Q: What does phonons alone in r²SCAN, at 300 K give for A15 V3Ir?
A: The mean free path of electrons at 300 K is 8.4 nm.

Q: What does DFT-r2SCAN give for chalcopyrite zinc silicon phosphide [I-42d]?
A: The density is 3.41 g/cm³, the energy above competing phases is -156 meV/atom and the cohesive energy is 3.63 eV/atom.
As measured, it has a density of 3.39 g/cm³ (X-ray).